DFT results

Zr5FePt2 (Pbam)
functional: DFT-r2SCAN
reflectance (450 nm): 50 %
reflectance (550 nm): 53 %
reflectance (633 nm): 54 %
reflectance (650 nm): 55 %

Pt₃Si (No. 12)
functional: DFT-r2SCAN
calculated band gap: 0.00 eV

LaIr₂Ge₂ (No. 139)
functional: DFT-r2SCAN
unscreened plasma energy of free electrons: 4.09 eV
least unscreened plasma energy over polarisations: 3.11 eV
lowest plasmon: 14.92 eV
sunlight absorbed by an opaque piece: 50 %
daylight through a 10 nm film: 29 %
width of hyperbolic range: 0.08 eV

Cr₃CoIr₄ (No. 139)
functional: DFT-r2SCAN
remark: metallic, and in good metals electrons carry most of the heat
bulk over shear modulus: 1.51
longitudinal sound speed: 5.50 km/s
transverse sound speed: 3.26 km/s
mean sound speed: 3.62 km/s
Debye temperature: 454 K
minimum lattice thermal conductivity: 1.2 W/(m K)